{"formula": "Tb7Cu2Te2", "sg": "Imm2", "xc": "HSE06", "crystallographic density Dx [g/cc]": 8.19, "decomposition energy ΔEd (compound minus competing phases) [meV/atom]": 3}
{"formula": "Y2AuIn", "sg": "Fm-3m", "xc": "r²SCAN+rVV10", "crystallographic density Dx [g/cc]": 8.25, "decomposition energy ΔEd (compound minus competing phases) [meV/atom]": 70, "atomization energy per atom [eV/atom]": 4.51, "DOS at the Fermi level [per eV per atom]": 0.51}
{"formula": "NaMo6Se8", "sg": "R-3, No. 148", "xc": "PBEsol", "crystallographic density Dx [g/cc]": 6.74, "decomposition energy ΔEd (compound minus competing phases) [meV/atom]": 37, "DOS at the Fermi level [per eV per atom]": 0.62}
{"formula": "Ruddlesden-Popper Sr3Cr2O7", "xc": "r²SCAN", "crystallographic density Dx [g/cc]": 5.47, "decomposition energy ΔEd (compound minus competing phases) [meV/atom]": 10, "atomization energy per atom [eV/atom]": 5.44, "DOS at the Fermi level [per eV per atom]": 0.41}
{"formula": "Cu8Ga", "sg": "I4/mmm", "xc": "r²SCAN", "crystallographic density Dx [g/cc]": 9.08, "decomposition energy ΔEd (compound minus competing phases) [meV/atom]": 5, "atomization energy per atom [eV/atom]": 3.82, "DOS at the Fermi level [per eV per atom]": 0.30}
{"formula": "Bi2Sn2Se5", "sg": "P-3m1", "xc": "r²SCAN+rVV10", "crystallographic density Dx [g/cc]": 6.90, "decomposition energy ΔEd (compound minus competing phases) [meV/atom]": 18, "atomization energy per atom [eV/atom]": 3.28, "observed": "Bi2Sn2Se5 (orthorhombic): density = 6.7046 g/cm³ (calculated from X-ray cell)"}
{"formula": "Sr2Mg2Zn15", "sg": "R-3m, No. 166", "xc": "r²SCAN", "crystallographic density Dx [g/cc]": 6.14, "decomposition energy ΔEd (compound minus competing phases) [meV/atom]": 35, "atomization energy per atom [eV/atom]": 1.72, "DOS at the Fermi level [per eV per atom]": 0.37}
{"formula": "Pu2Ga", "sg": "P6_3/mmc, No. 194", "xc": "r²SCAN", "crystallographic density Dx [g/cc]": 12.65, "decomposition energy ΔEd (compound minus competing phases) [meV/atom]": 41, "atomization energy per atom [eV/atom]": 3.51, "DOS at the Fermi level [per eV per atom]": 0.94}
{"formula": "Ag2TiTe3", "sg": "C2/m, No. 12", "xc": "r²SCAN", "crystallographic density Dx [g/cc]": 6.64, "decomposition energy ΔEd (compound minus competing phases) [meV/atom]": 37, "atomization energy per atom [eV/atom]": 3.30}
{"formula": "Ga2TeS2", "sg": "Cc, No. 9", "xc": "r²SCAN+rVV10", "crystallographic density Dx [g/cc]": 4.54, "decomposition energy ΔEd (compound minus competing phases) [meV/atom]": 63, "atomization energy per atom [eV/atom]": 3.55}
{"formula": "FeCo4Al", "sg": "C2/m, No. 12", "xc": "r²SCAN", "crystallographic density Dx [g/cc]": 7.74, "decomposition energy ΔEd (compound minus competing phases) [meV/atom]": 57, "atomization energy per atom [eV/atom]": 4.72, "DOS at the Fermi level [per eV per atom]": 0.73}
{"formula": "Ag2MgGeTe4", "sg": "I-4, No. 82", "xc": "r²SCAN", "crystallographic density Dx [g/cc]": 5.35, "decomposition energy ΔEd (compound minus competing phases) [meV/atom]": 4, "atomization energy per atom [eV/atom]": 2.88}